First-principles data

Au$_3$AgBa$_8$ (R$\bar{3}$m) | r2SCAN+rVV10 | average volume per atom: 48.0 Å^3/atom
V$_3$LaSr$_2$O$_9$ (C2/m) | r2SCAN+U | average volume per atom: 11.7 Å^3/atom